DFT results

Calculations on Cl at the Σ9 symmetric tilt GB in bcc W with boundary plane (221) and tilt axis [1-10] (segregant areal density 1.11 nm^-2) with RPBE (remark: the same calculation in r2SCAN missed its lab check) yield a segregation energy at the most favorable segregation site, referenced to the lowest-energy bulk W site (negative means segregation is favorable) of -3.08 eV.